Computed values

r2SCAN-D4/SMD//B3LYP-D4 with no outer waters predicts that [Zn(H2O)6]²⁺ + N2H4 ⇌ [Zn(N2H4)(H2O)5]²⁺ + H2O in water (ligand, in any protonation state: hydrazine) (remark: the same calculation in ωB97M-V/SMD missed its lab check; the method's mean absolute error on like measurements is 8.8 log units) has a log10 of the binding constant at 25 °C of 4.2.

ωB97M-V/SMD//B3LYP-D4 with no outer waters gives [MnF3(H2O)3] + F⁻ = [MnF4(H2O)2]⁻ + H2O in water (remark: this method missed its lab check; the method's mean absolute error on like measurements is 8.1 log units) a log10 of the binding constant at 25 °C of 15.0 and a standard Gibbs energy of reaction at 25 °C of -85.9 kJ/mol.

PBE0-D3(BJ)/SMD//B3LYP-D4 with 12 explicit outer waters predicts that the conversion of [Pb(H2O)6]²⁺ to dissolved [Pb(SO4)(H2O)3] in water with uptake of one SO4²⁻ and loss of 3 H2O (ligand, in any protonation state: sulfate) (remark: the same calculation in ωB97M-V/SMD missed its lab check; the method's mean absolute error on like measurements is 2.2 log units) has a log10 of the binding constant at 25 °C of 4.6.

PBE0-D3(BJ)/SMD//B3LYP-D4 with no outer waters predicts that the conversion of [Co(C2H7NO)(H2O)4]²⁺ to [Co(C2H7NO)2(H2O)2]²⁺ in water with uptake of one C2H7NO and loss of 2 H2O (ligand, in any protonation state: ethanolamine) (remark: the same calculation in ωB97M-V/SMD missed its lab check; the method's mean absolute error on like measurements is 8.8 log units) has a log10 of the binding constant at 25 °C of 6.3.

DLPNO-CCSD(T)/CBS//B3LYP-D4 plus ωB97M-V/SMD solvation with no outer waters gives the aqueous equilibrium [ZrF(H2O)7]³⁺ + F⁻ ⇌ [ZrF2(H2O)6]²⁺ + H2O (remark: the same calculation in ωB97M-V/SMD missed its lab check; the method's mean absolute error on like measurements is 9.5 log units) a log10 of the binding constant at 25 °C of 29.4.

ωB97M-V/SMD//B3LYP-D4 with 12 explicit outer waters predicts that the aqueous-phase reaction [Hg(NH3)4]²⁺ + NH3 → [Hg(NH3)5]²⁺ (remark: this method missed its lab check; the method's mean absolute error on like measurements is 1.8 log units) has a log10 of the binding constant at 25 °C of -0.2 and a standard Gibbs energy of reaction at 25 °C of 1.0 kJ/mol.

PBE0-D3(BJ)/SMD//B3LYP-D4 with no outer waters predicts that the aqueous equilibrium [SnCl(H2O)5]³⁺ + Cl⁻ ⇌ [SnCl2(H2O)4]²⁺ + H2O (remark: the same calculation in ωB97M-V/SMD missed its lab check; the method's mean absolute error on like measurements is 8.8 log units) has a log10 of the binding constant at 25 °C of 19.6.

ωB97M-V/SMD//B3LYP-D4 with 12 explicit outer waters predicts that [Ni(H2O)6]²⁺ + CH4N2O ⇌ [Ni(CH4N2O)(H2O)5]²⁺ + H2O in water (ligand, in any protonation state: urea) (remark: this method missed its lab check; the method's mean absolute error on like measurements is 1.8 log units; a structure keeps a stray imaginary mode) has a log10 of the binding constant at 25 °C of 0.8 and a standard Gibbs energy of reaction at 25 °C of -4.6 kJ/mol.

PBE0-D3(BJ)/SMD//B3LYP-D4 with 12 explicit outer waters gives [CdCl(H2O)5]⁺(aq) + Cl⁻(aq) ⇌ [CdCl2(H2O)4](aq) + H2O (remark: the same calculation in ωB97M-V/SMD missed its lab check; the method's mean absolute error on like measurements is 2.2 log units) a log10 of the binding constant at 25 °C of -2.1.

ωB97M-V/SMD//B3LYP-D4 with no outer waters gives CH2N5⁻ binding to [In(H2O)6]³⁺ in water (giving [In(CH3N5)(OH)(H2O)4]²⁺ + H2O) (ligand, in any protonation state: 5-aminotetrazolate) (remark: this method missed its lab check; the method's mean absolute error on like measurements is 8.1 log units) a log10 of the binding constant at 25 °C of 12.1 and a standard Gibbs energy of reaction at 25 °C of -68.9 kJ/mol.

ωB97M-V/SMD//B3LYP-D4 with 12 explicit outer waters gives the conversion of [Sn(H2O)5]²⁺ to dissolved [Sn(C3H2O4)(H2O)2] in water with uptake of one C3H2O4²⁻ and loss of 3 H2O (ligand, in any protonation state: malonate) (remark: this method missed its lab check; the method's mean absolute error on like measurements is 1.8 log units) a log10 of the binding constant at 25 °C of 4.7 and a standard Gibbs energy of reaction at 25 °C of -26.7 kJ/mol.

r2SCAN-D4/SMD//B3LYP-D4 with 12 explicit outer waters gives the aqueous equilibrium [In(H2O)6]³⁺ + NH3 ⇌ [In(NH3)(H2O)5]³⁺ + H2O (remark: the same calculation in ωB97M-V/SMD missed its lab check; the method's mean absolute error on like measurements is 1.9 log units) a log10 of the binding constant at 25 °C of 6.4.

r2SCAN-D4/SMD//B3LYP-D4 with 12 explicit outer waters predicts that the aqueous equilibrium [In(H2O)6]³⁺ + C2H4NO2⁻ ⇌ [In(C2H4NO2)(H2O)4]²⁺ + 2 H2O (ligand, in any protonation state: glycinate) (remark: the same calculation in ωB97M-V/SMD missed its lab check; the method's mean absolute error on like measurements is 1.9 log units) has a log10 of the binding constant at 25 °C of 7.6.

r2SCAN-D4/SMD//B3LYP-D4 with no outer waters gives the complex formation equilibrium [Co(H2O)6]³⁺ + C2H7NO ⇄ [Co(C2H7NO)(H2O)4]³⁺ + 2 H2O in aqueous medium (ligand, in any protonation state: ethanolamine) (remark: the same calculation in ωB97M-V/SMD missed its lab check; the method's mean absolute error on like measurements is 8.8 log units) a log10 of the binding constant at 25 °C of 16.4.

r2SCAN-D4/SMD//B3LYP-D4 with 12 explicit outer waters predicts that C3H3N2⁻ binding to [Ga(H2O)6]³⁺ in water (giving [Ga(C3H4N2)(OH)(H2O)4]²⁺ + H2O) (ligand, in any protonation state: imidazole) (remark: the same calculation in ωB97M-V/SMD missed its lab check; the method's mean absolute error on like measurements is 1.9 log units) has a log10 of the binding constant at 25 °C of 17.0.

DLPNO-CCSD(T)/CBS//B3LYP-D4 plus ωB97M-V/SMD solvation with no outer waters predicts that coordination of the CH2N5⁻ anion to [Au(H2O)2]⁺ in water to yield neutral [Au(CH2N5)(H2O)] and release one H2O (ligand, in any protonation state: 5-aminotetrazolate) (remark: the same calculation in ωB97M-V/SMD missed its lab check; the method's mean absolute error on like measurements is 9.5 log units) has a log10 of the binding constant at 25 °C of 17.5.